Calculated properties

Formula & Symmetry & Theory & Result \\
\hline
ScPt2Si & Cmcm & r²SCAN & crystal density 12.11 g cm⁻³; energy relative to the most stable decomposition products -4 meV atom⁻¹; cohesive energy 6.23 eV/atom; D(E_F) 0.25 per eV per atom \\
(H3O)KSO4 & No. 14 & r2SCANh & volume 11 Å³/atom \\